formula	system	functional	remark	result
the aqueous oxidation of the Si-H bond of Si(OH)F2-H by H2O2	3 further explicit waters, etchant at 1 mol/L, multistep oxidation	ωB97M-V/C-PCM//B3LYP-D4	this method missed its lab check	Gibbs energy barrier at 25 °C (largest rise from the reactants or any minimum reached first) 98.4 kJ/mol; log10 of the Eyring rate per bond in s⁻¹ (25 °C, 1 mol/L of etchant) -4.4
aqueous cleavage of the Si-O bond of SiF2-O in the ring SiF2O(SiH2O)4 (a cluster model of SiO2) by F⁻	3 added explicit waters, c(etchant) = 1 mol/L, along the associative path	ωB97M-V/C-PCM//B3LYP-D4	this method missed its lab check	Gibbs energy barrier at 25 °C (largest rise from the reactants or any minimum reached first) 50.0 kJ/mol; log10 of the Eyring rate per bond in s⁻¹ (25 °C, 1 mol/L of etchant) 4.0
rupture by HF in an aqueous medium of the silicon-silicon bond in the SiH(GeH3)(SiH3)-SiH3 cluster used to model SiGe	3 added explicit waters, c(etchant) = 1 mol/L, along the associative path	r2SCAN-D4/SMD//B3LYP-D4	this method missed its lab check	Gibbs energy barrier at 25 °C (largest rise from the reactants or any minimum reached first) 122.2 kJ/mol; log10 of the Eyring rate per bond in s⁻¹ (25 °C, 1 mol/L of etchant) -8.6
the aqueous cleavage of the Si-C bond of Si(OH)F2-CH2SiH3 (a cluster model of SiC or SiCO) by water	3 further explicit waters, in pure water, associative path	DLPNO-CCSD(T)/CBS//B3LYP-D4 plus ωB97M-V/SMD solvation	this method missed its lab check	Gibbs energy barrier at 25 °C (largest rise from the reactants or any minimum reached first) 174.1 kJ/mol; log10 of the Eyring rate per bond in s⁻¹ (25 °C, in pure water) -17.7